Computed values

With spin-polarized r2SCAN+rVV10 on geometries relaxed without spin, we obtain for a parallel-plate capacitor of wurtzite-type Al$_{0.67}$Sc$_{0.33}$N(0001) with both Pt(111) plates grounded (film: 8 cation layers, single domain, alloy ordering: zigzag minority-cation chains, electrodes: FCC Pt strained to film, interfaces: abrupt) (remark: the same calculation in r2SCAN+rVV10 missed its lab check; includes any change in the interface's bonding) an electron barrier with polarization pointing away from the electrode minus that with it pointing toward the electrode of -0.35 eV.
With ωB97M-V//ωB97X-D3(BJ), we obtain for the gas-phase dissociative ionization e⁻ + ZrCl3(NEt2) → ZrCl2(NEt2)⁺ (rearranged) + Cl + 2 e⁻ (remark: not checked against measurements) a thermodynamic energy threshold E$_{thr}$ at 0 K of 11.52 eV.
With r2SCAN+rVV10, we obtain for the reaction [C6H4N3]* + Ru(EtCp)2 → EtCp* + [C6H4N3]Ru(EtCp) (Ru(EtCp)2 = bis(ethylcyclopentadienyl)ruthenium) at a full inhibitor layer of benzotriazole (bound by benzotriazole + NH2* → C6H4N3* + NH3; 3.4 per nm²) on a-Si$_3$N$_4$ with 4.3 NH$_2$/nm² and 4.3 NH/nm² (1.16 nm² periodic slab model) (remark: not checked against measurements; from a constrained structure, not a true saddle; its edge-sharing tetrahedra may be unusually reactive; one patch of a glass that a learned potential made; the slab has a lower form) an energy of the transition state with respect to the separated reactants of 7.97 eV and an activation energy E$_a$ referenced to the adsorbed state of 8.67 eV.
With r2SCAN-D4/SMD//B3LYP-D4 with 12 explicit outer waters, we obtain for the dissociation C$_6$H$_9$N$_3$O$_2$ ⇌ C$_6$H$_8$N$_3$O$_2$⁻ + H⁺ in water (ligand, in any protonation state: L-histidinate) (remark: the method's mean absolute error on like measurements is 2.0 log units) a dissociation constant (pKa, 25 °C) of 8.4.
With r2SCAN, we obtain for Si in solid solution in iridium (#225) (remark: this method missed its lab check on differences between solutes) an equilibrium activation energy for diffusion by the vacancy mechanism, relative to its most stable site of 3.20 eV.
With r2SCAN with a full core hole, we obtain for an O atom (neighbours Ga at 1.87 Å (which has 4 O), Zn at 1.97 Å (4 O), Zn at 1.97 Å (4 O), Zn at 2.25 Å (5 O)) in amorphous 1:3:6 indium-gallium-zinc oxide (defect-free quenched configuration #2, spectral broadening 1 eV, measured ZnO peak used as the energy calibration standard) (remark: not checked against measurements; a learned potential made the glass) a cross section at the 1st of 3 maxima in the O K-edge NEXAFS spectrum of 1.12 Mb, a cross section at the 2nd of 3 maxima in the O K-edge NEXAFS of 0.85 Mb and an O K-edge absorption cross section at the 3rd of 3 peaks of 0.60 Mb.
Calculations on an iridium interstitial defect in silicon-I (charge 0, spin 1/2, about Cs symmetry, nucleus: Si with 4 Si at 2.33 to 2.37 Å, 2.33 Å from the atom with the most spin) with HSE06 yield a net unpaired spin inside the atomic Voronoi polyhedron of 0.010 electrons, a PAW-sphere s spin population of the atom of -0.001 electrons, a spin-up minus spin-down p occupation in the atom's PAW sphere of -0.005 electrons and an integrated d spin density inside the atomic PAW sphere of 0.004 electrons.
With CCSD(T)//ωB97X-D3(BJ), we obtain for the gas-phase dissociation Fe(CO) → Fe + CO (remark: not checked against measurements; a ground state's spin is unsure; the neutral has a lower form) a bond dissociation energy (BDE) at 0 K of 0.08 eV.
With RPBE//rev-vdW-DF2, we obtain for Ta(NH3)Cp(CO) adsorbed on N-terminated ε-TaN(10-11) (remark: the same calculation in rev-vdW-DF2 missed its lab check) a ΔE$_f$ (vs. Ta(s), CH$_4$(g), H$_2$O(g), NH$_3$(g), H$_2$(g)) of 6.11 eV.
With ωB97M-V//ωB97X-D3(BJ), we obtain for gaseous Ru(dmbd)⁻ (doublet, anion of: (2,3-dimethylbutadiene)ruthenium) a quartet-state electronic energy with respect to the doublet state of 0.31 eV.
Calculations on the reaction NH2* → NH* + H* on Mo(110) with harmonic transition-state theory on optB88-vdW//rev-vdW-DF2 (remark: the same calculation in rev-vdW-DF2 missed its lab check on barriers) yield a log₁₀ of the forward rate constant k$_f$ (s⁻¹) at 200 °C of 8.5, a log₁₀ of the forward rate constant k$_f$ (s⁻¹) at 300 °C of 9.3, a log₁₀ of the forward rate constant k$_f$ (s⁻¹) at 400 °C of 9.9 and a log₁₀(k_−1/s⁻¹), reverse step, per site with θ = 1 for each reacting adsorbate, T = 300 °C of 0.4.
Calculations on arsenic at the oxygen position in low quartz (silica) with DD-RSH-CAM (remark: this method missed its lab check) yield a lowest thermodynamically stable charge state of -1 e.
With rev-vdW-DF2//r2SCAN+rVV10, we obtain for bis(tert-butylimido)bis(dimethylamido)molybdenum adsorbed on amorphous MoO3 with 4.1 OH per nm² (a model of molybdenum's native oxide) (1.46 nm² cell) (remark: not checked against measurements; an electron probably moves on adsorption; one patch of a glass that a learned potential made; the adsorbed molecule is an ion) an energy of molecular adsorption, with negative values meaning bound of -1.24 eV.
Calculations on an O atom (neighbours Ga at 1.87 Å (which has 4 O), Ga at 1.92 Å (5 O), Ga at 2.00 Å (6 O); 2.67 Å from the defect) at an O vacancy (charge +1; the missing O was bonded to 3 Ga; nearest metals Ga at 1.7 Å, Ga at 1.8 Å, Ga at 2.1 Å, Ga at 3.1 Å and Ga at 3.1 Å) in amorphous Ga2O3 with HSE06 on r2SCAN geometries (remark: not checked against measurements; a learned potential made the glass; this form is never the stable one in HSE06) yield a ¹⁷O isotropic hyperfine coupling constant of -66.6 MHz, a principal ¹⁷O hyperfine coupling constant of smallest magnitude of -57.0 MHz, an oxygen-17 principal hyperfine parameter A of intermediate magnitude of -57.5 MHz and a largest-magnitude ¹⁷O A-tensor principal component of -85.2 MHz.
Calculations on the complex formed by fluorine at the oxygen position and nitrogen at the oxygen position in IGZO (#10) (Ga and Zn ordered in rows, charge +1, spin 1/2, on the O site with 2 Ga and 2 Zn at a mean 2.03 Å and the O site with 3 In and 1 Zn at a mean 2.12 Å, about Cs symmetry, nucleus: Ga with 4 O at 1.87 to 2.21 Å and 1 N at 1.92 Å, 1.92 Å from the atom with the most spin, mean of 2 alike) with HSE06 (remark: the isotropic part lacks core polarization) yield a ⁶⁹Ga A-tensor eigenvalue of least magnitude of -120 MHz, an intermediate-magnitude principal value of the ⁶⁹Ga hyperfine tensor of -124 MHz and a largest-magnitude principal value of the ⁶⁹Ga hyperfine tensor of -126 MHz.
With r2SCAN, we obtain for an extra In atom in amorphous SiOₓ with x = 1.5 (mean over cells' lowest sites) (remark: not checked against measurements; the glass is a bond-switching model) a (+/0) thermodynamic transition level above the valence band edge of 2.06 eV.
Calculations on Al(C$_2$H$_5$)F$_2$ on the mixed aluminum/iridium-terminated IrAl (110) surface with detailed balance with unit sticking on rev-vdW-DF2 (remark: this method missed its lab check on binding energies) yield a log10 of the thermal desorption rate constant k$_{des}$ in s⁻¹ at 200 °C of -3.7, a log10 of the thermal desorption rate constant k$_{des}$ in s⁻¹ at 300 °C of 0.1 and a log10 of the thermal desorption rate constant k$_{des}$ in s⁻¹ at 400 °C of 2.7.
Calculations on shear displacement by [001] across the (010) plane in palladium monosilicide (#62) (interplanar spacing at the slip plane 1.72 Å, lattice parameters b < a < c) with RPBE on r2SCAN geometries (remark: not checked against measurements) yield a γ$_{usf}$ with in-plane atomic positions held fixed and relaxation along the plane normal of 1127 mJ/m².
Calculations on SnBa (#63) (unit cell chosen so that c < a < b) with PBEsol + Boltzmann transport with electron-phonon scattering (remark: the same calculation in r2SCAN missed its lab check) yield an a-axis phonon-limited resistivity at 295 K of 68.6 μΩ cm, a b-axis phonon-limited resistivity at 295 K of 216 μΩ cm, a phonon-limited electrical resistivity along c at 295 K of 38.1 μΩ cm, a phonon-limited electrical resistivity at 295 K from the direction-averaged conductivity of 66.0 μΩ cm and an electron mean free path λ at 295 K, from the ρλ product and the phonon-limited resistivity of 8.17 nm.
With HSE06, we obtain for gallium diffusing interstitially in disilicon dinitride oxide (#36) (path: the lowest for long-range travel along one line, charge +1) (remark: not checked against measurements) a migration barrier of 0.59 eV, a ΔV$_m$ (> 0 if the migration barrier rises under compression) of 1.3 Å^3, a ∂E$_m$/∂ε$_{biax}$ in the (001) plane, tensile strain positive of -29 meV/% and a strain coefficient of the migration energy under uniaxial tension along [100] of 18 meV/%.
With LAK on r2SCAN geometries, we obtain for bulk InP (F-43m) in which Si substitutes for 6.25% of the In (N_Si = 1.2×10²¹ cm⁻³) (neutral dopants in a periodic supercell, lattice constants fixed at the undoped r2SCAN+rVV10 values, without SOC) (remark: not checked against measurements) an electron Fermi energy (E$_F$ − E$_c$) from the unperturbed host band structure at the same carrier concentration of 0.910 eV and a D(E$_F$) for rigid bands of the pure host at matched electron density of 8.1e+21 per eV per cm³.
With HSE06-D3//r2SCAN+rVV10, we obtain for fluorinated wz-ZnO(10-10) (11.9 F/nm²) with adsorbed NH$_3$ (coverage 0.75 × 10¹⁴ cm⁻², molecular state) (remark: not checked against measurements; the surface is metastable, as it has a lower form; a bond of the surface opens) an E$_{ad}$ (negative values indicate attraction to the surface) of -1.30 eV.
Calculations on bis(ethylcyclopentadienyl)ruthenium adsorbed on a full inhibitor layer of acetylacetone (enol) (bound by Hacac → C5H7O2* + ½ H2; 2.7 per nm²) on bare W(110) (1.48 nm² cell) with rev-vdW-DF2//r2SCAN+rVV10 (remark: not checked against measurements) yield an energy of molecular adsorption, with negative values meaning bound of -0.67 eV.
Calculations on aqueous-phase [Zn(H$_2$P$_2$O$_7$)(H$_2$O)$_4$] (octahedral, singlet, ligand bound by 2 phosphoryl O, protonated at phosphoryl O ×2; ligand, in any protonation state: pyrophosphate) with B3LYP-D4/C-PCM with no outer waters yield a shortest bond length from Zn to the ligand's phosphoryl O of 2.063 Å, a longest bond length from Zn to the ligand's phosphoryl O of 2.098 Å, a minimum Zn–O(H2O) bond distance of 2.139 Å and a maximum Zn–O(water) bond length of 2.174 Å.